First-principles data

vdW-DF2 predicts that As2Ca4CsRb3Sb2 in I4mm has an electron effective mass of 0.21 m_e.
rev-vdW-DF2 predicts that Zn4Se3Te in Cm has an electron effective mass of 0.07 m_e.
WC gives BeCd3Se2Te2 in C2 an electron effective mass of 0.09 m_e.
PBEsol predicts that Ag3Au3Fr2S4 in P-1 has an electron effective mass of 0.36 m_e.